Calculated properties

- rhombohedral Sb₂Te₃: r²SCAN+rVV10 energy above the lowest-energy combination of other phases -36 meV atom⁻¹